DFT results

We ran optB88-vdW//rev-vdW-DF2 on CH4 adsorbed on Ru(0001) precovered with 6.9 CH3 per nm² (1.02 nm² cell) (remark: the same calculation in rev-vdW-DF2 missed its lab check on clean surfaces) and found that its adsorption energy (negative if bound) is -0.26 eV and its change in adsorption energy from the clean surface (positive if weaker) is -0.10 eV.

When substitutional P on one Si site 5.6 Å below the Si-terminated ZrSi<sub>2</sub>(021) surface (axes c < a < b) is calculated with rev-vdW-DF2 (remark: this method missed its lab check on pure metals), the substitution energy (P taken from gaseous PH3 minus 3/2 H2, Si returned to solid Si) is -0.70 eV.

When a Xe atom (no bond to the surface) of reacted XeF2 (split into Xe (with no bond to the surface) and 2 × F (on Ti)) on TiN(111) covered by 2/3 ML O + 1/3 ML OH, both on the N sites that continue the bulk lattice (at a coverage of 1.08/nm²) is calculated with r2SCAN ΔSCF on r2SCAN+rVV10 geometries (remark: not checked against measurements; an idealized termination; other products may be lower; the hole is probably overscreened in this small cell), the core-level Xe 3d5/2 binding-energy shift (relative to Xe bonded to 2 F in gaseous XeF2, after adding the adsorbate-free surface's work function) is -4.75 eV and the final-state (screening) part of the Xe 3d5/2 shift (relative to Xe bonded to 2 F in gaseous XeF2, after adding the adsorbate-free surface's work function) is -1.09 eV.

When the unimolecular gas-phase decomposition of SnCl<sub>3</sub>(NH<sub>2</sub>) to SnCl<sub>3</sub> + NH<sub>2</sub> is calculated with PBE0-D3(BJ)//ωB97X-D3(BJ) (remark: not checked against measurements), the bond dissociation energy at 0 K is 2.88 eV.

When rs-GaN with 16.7 cation% Dy (no applied stress, one SQS realization with cell contents Ga<sub>40</sub>Dy<sub>8</sub>N<sub>48</sub>) is calculated with r2SCAN+rVV10, the mean Bader charge of Ga is 1.65 e, the mean Bader charge of Dy is 1.96 e and the mean Bader charge of N is -1.70 e.

We ran r2SCAN-D4//ωB97X-D3(BJ) on the gas-phase dissociative ionization e⁻ + ZnEt(SH) → Zn(SH)⁺ + C2H5 + 2 e⁻ (remark: not checked against measurements) and found that its thermochemical threshold energy at 0 K is 10.99 eV.

When an O atom (bonded to 3 Ga at 1.90 to 1.98 Å) in amorphous Ga-Zn-O with Ga:Zn = 5:1 (non-defective cell, melt-quench realization 2) is calculated with r2SCAN with semicore states (remark: such values missed their lab check; a learned potential made the glass), the quadrupole coupling C_Q of ¹⁷O is 5.88 MHz.

We ran DD-r2SCAN on Ca incorporated on the Ga sublattice in hexagonal gallium(III) nitride (ground-state configuration in each charge state) (remark: not checked against measurements) and found that its transition level above valence band (+1/0) is 0.31 eV, its pressure coefficient of the transition level's height above the valence band (+1/0) is -6 meV/GPa and its pressure coefficient of the transition level's depth below the conduction band (+1/0) is 43 meV/GPa.

We ran transition-state theory on r2SCAN+rVV10 on the reaction Si-O + NH3 → Si-NH2 + H-O of one molecule with one Si-O bond in amorphous Si<sub>36</sub>O<sub>75</sub>H<sub>6</sub> cell representing SiO<sub>2</sub> with one OH per six silicon atoms (one typical bond, r = 1.62 Å, θ(Si–O–Si) = 137°, nearest neighbors of attacked Si: 4 O, of leaving O: 2 Si) (remark: not checked against measurements; the glass is a bond-switching model; no tunnelling or back reaction) and found that its log10 of the prefactor in s⁻¹ (including the zero-point term, 900 °C) is 11.5.

When RhCl(PF₃)* dissociation to Rh(PF₃)* + Cl* on Si-terminated RhSi(011), a MnP-type structure indexed with b < a < c is calculated with rev-vdW-DF2 (remark: this method puts whole depositions too far uphill), the reaction energy (each species adsorbed separately) is -0.12 eV.

We ran r2SCAN+rVV10 on rev-vdW-DF2 geometries on an ordered monolayer of the thiol C12H26S (R-SH → RS* + H*, R = dodecyl, H* on a surface anion) on clean (111) facet of Cu<sub>2</sub>O (3.23 × 10¹⁴ molecules/cm², 1 per cell) (remark: this kind of calculation missed its lab check; such changes were mostly too negative; a non-stoichiometric surface may be more stable; includes a rearrangement of the surface) and found that its change in work function on coating (the step in the vacuum level, with no band bending) is -1.34 eV.

We ran DFT-r2SCAN on an O atom (neighbours Zn at 1.88 Å (which has 3 O), Ga at 1.89 Å (4 O), Zn at 2.07 Å (4 O), Zn at 2.09 Å (4 O); 2.21 Å from the defect) at an O vacancy (charge +2; the missing O was bonded to 2 Ga and 3 Zn; nearest metals Zn at 2.1 Å, Ga at 2.2 Å, Zn at 2.4 Å, Zn at 2.4 Å and Ga at 2.8 Å) in low-density a-InGaZnO<sub>4</sub> (ρ = 5.53 g/cm³) (remark: such values missed their lab check; a learned potential made the glass; includes a lasting rearrangement of the glass) and found that its quadrupole coupling C_Q of ¹⁷O is 1.84 MHz and its field-gradient asymmetry η is 0.79.

When an In atom (bonded to 5 O; 2.81 Å from the defect) at interstitial H (charge -1; as a hydroxyl; nearest metals In at 2.5 Å, In at 2.6 Å, In at 2.8 Å, In at 2.8 Å and Zn at 3.4 Å) in a-InGaZnO (In:Ga:Zn = 10:1:1) is calculated with HSE06 on r2SCAN geometries (remark: such values missed their lab check, which had only other elements; a learned potential made the glass; it may ionize in a larger cell; metals trap two of the electrons, and in HSE06 such forms are almost never as stable as charge +1), the quadrupole coupling C_Q of ¹¹⁵In is -363 MHz.

We ran harmonic transition-state theory on rev-vdW-DF2 on the reaction SiFI* → SiF* + I* on Ni/Si-terminated NiSi(010) (axes b < a < c) (remark: this method missed its lab check on barriers) and found that its log10 of the forward rate constant in s⁻¹ (200 °C) is 10.5, its log10 of the forward rate constant in s⁻¹ (300 °C) is 11.0, its log10 of the forward rate constant in s⁻¹ (400 °C) is 11.2 and its log10 of the backward rate constant in s⁻¹ (300 °C, per site at unit coverages) is 7.6.

When L10 AuCu (geometry optimized at the r²SCAN level) is calculated with DFT-PBEsol (remark: the lattice has imaginary phonons at 295 K in one or more functionals), the mean Fermi velocity is 11.5 ×10⁵ m/s.

We ran DFT-r2SCAN on an O atom (bonded to 2 In, 1 Ga and 1 Zn at 1.97 to 2.23 Å) in amorphous In-Ga-Zn oxide (In:Ga:Zn = 4:2:3) (defect-free, quenched sample 2) (remark: such values missed their lab check; a learned potential made the glass) and found that its quadrupole coupling C_Q of ¹⁷O is -3.35 MHz and its field-gradient asymmetry η is 0.89.

We ran ωB97M-V//ωB97X-D3(BJ) on the gas-phase dissociative electron attachment e⁻ + Ti(OiPr) → Ti⁻ + OiPr (remark: not checked against measurements; a ground state's spin is unsure) and found that its thermochemical threshold energy at 0 K is 3.82 eV.

We ran rev-vdW-DF2 on SiO adsorbed on Si-terminated IrSi(011) (axes b < a < c) (remark: this method missed its lab check) and found that its adsorption energy (negative if bound) is -3.22 eV and its formation energy (against H2O(g), SiH4(g) and H2(g)) is -1.92 eV.

We ran r2SCAN+rVV10 on the reaction Si-O + H2S → Si-SH + H-O of one molecule with one Si-O bond in amorphous SiO2 (at one 1.62 Å bond picked as typical, with the attacked Si bonded to 4 O, and the leaving O to 2 Si at an angle of 142° to the bond) (remark: not checked against measurements; a learned potential made the glass) and found that its energy of the molecule beside the bond before it reacts (relative to the free gas and the empty glass) is -0.35 eV.

We ran ωB97M-V/C-PCM//B3LYP-D4 on the aqueous cleavage of the Sn-O bond of Sn(OH)3-OZn(OH)(H2O)2 (a cluster model of an oxide of In, Ga, Zn or Sn, such as IGZO or ITO) by F⁻ (3 added explicit waters, c(etchant) = 1 mol/L, via initial addition of the new group to the metal) (remark: this method missed its lab check; includes the metal's uptake of water; the metal may hold too few waters; forms with a further bridge, which can be much lower, were left out) and found that its Gibbs energy of the reactant complex relative to the separated reactants (25 °C) is -99.0 kJ/mol, its Gibbs energy of the first transition state relative to the separated reactants (Sn-F forms, 25 °C) is -63.2 kJ/mol, its Gibbs energy of the intermediate relative to the separated reactants (with the bond whole and a new group other than water on the metal, 25 °C) is -120.4 kJ/mol, its Gibbs energy of the second transition state relative to the separated reactants (Sn-O breaks, 25 °C) is -68.8 kJ/mol and its Gibbs energy of the product complex relative to the separated reactants (25 °C) is -99.8 kJ/mol.

We ran ωB97M-V/SMD//B3LYP-D4 on Si-N bond breaking by H<sub>3</sub>PO<sub>4</sub> (aqueous, SiO_xN_y cluster model Si(NHSiH<sub>3</sub>)(OSiH<sub>3</sub>)(OH)-NHSiH<sub>3</sub>) (explicit solvation by 3 further H2O, 1 mol dm⁻³ etchant, associative mechanism as an alternative to the lowest route found) (remark: this method missed its lab check; ωB97M-V's Si-N barriers are far below those from measured etch rates) and found that its Gibbs energy barrier at 25 °C (largest rise from the reactants or any minimum reached first) is 49.0 kJ/mol.

We ran HSE06//r2SCAN+rVV10 on the (2×1)-reconstructed Si<sub>0.5</sub>Ge<sub>0.5</sub>(100) surface with every dimer atom capped by a single H, after adsorbing 13.1 × 10¹⁴ O atoms/cm² (surface area of 1.23 nm² per cell) (remark: a rebuilt layer, which a real surface needn't reach; one random arrangement of the alloy; r2SCAN+rVV10 missed its lab check on level shifts) and found that its shift of the vacuum level from the unmodified surface (against the potential deep in the slab) is 0.32 eV.

When Ru5/W(110) (best structure from the search, no reaction with the substrate) is calculated with r2SCAN+rVV10 (remark: this method missed its lab check), the binding energy per atom against isolated adatoms (positive if bound) is 0.04 eV, the energy to detach one atom as an isolated adatom is 0.03 eV, the energy per atom relative to the bulk metal is 0.02 eV, the binding energy per atom against free atoms (positive if bound) is 6.65 eV and the energy to split into adsorbed clusters of 3 and 2 atoms is 0.27 eV.

We ran r2SCAN+rVV10 on Hf<sub>0.5</sub>Zr<sub>0.5</sub>O<sub>2</sub>:Cr (Pca2₁, 18.8% cation-site substitution, 4.69% of O sites vacant for charge balance) (no applied stress, one SQS realization with cell contents Hf<sub>13</sub>Zr<sub>13</sub>Cr<sub>6</sub>O<sub>61</sub>) (remark: not checked against measurements; the cell is held, and may deform if free) and found that its mean optical permittivity is 5.00.